When gaseous SbMe2(tBu) (name: (tert-butyl)dimethylantimony) is calculated with ωB97X-D3(BJ), the shortest central atom–ligand distance d(Sb–C) is 2.142 Å, the longest center-to-ligand Sb–C distance is 2.172 Å, the smallest angle between two Sb–C bonds at the same Sb atom is 95 ° and the largest angle subtended at Sb by two C atoms is 98 °.